According to optPBE-vdW, AsBiIn4PSb in Pm has a mean atomic volume of 33.3 A^3/atom.